Nb2VAlB8 [P6/mmm, No. 191] by r2SCAN meta-GGA => ΔH_f -0.6 eV atom⁻¹
La3Cu3In [Cmcm, No. 63], (130) facet by r2SCAN meta-GGA => r2SCAN E_ads(CH4, molecular) -0.22 eV
Sr2CuSi3 [Fmmm, No. 69], (110) facet by r2SCAN meta-GGA => electron work function 3.2 eV
pyrochlore yttrium ruthenate by r2SCAN meta-GGA => V/N 12 Å³ per atom
BaV2O6 [C222] by HSEsol => ΔH_f -2.8 eV atom⁻¹ [expt.: formation enthalpy -2282 kJ/mol (298 K)]
LaNiIn4 [Cmcm, No. 63] by r2SCAN meta-GGA => B_0 71 GPa
HfZrO [P-31m, No. 162] by r2SCAN meta-GGA => ΔH_f -1.9 eV atom⁻¹
Na2Cu2ThTe4 [C2/m, No. 12] by HSE06 hybrid DFT => calculated E_g 0.8 eV